DFT results

the gas-phase oxidative addition NbCp(CO)3 + SiH2Cl2 → Nb(SiH2Cl)CpCl(CO)3 was studied in ωB97X-D3(BJ), where its Hirshfeld atomic charge on niobium in reactant 1 equals 0.40 e, its reacting Si-Cl bond distance in reactant 2 equals 2.04 Å, its Mayer bond order of the second reactant's reacting silicon–chlorine bond equals 1.18 and its Hirshfeld charge on Si in the second reactant equals 0.35 e.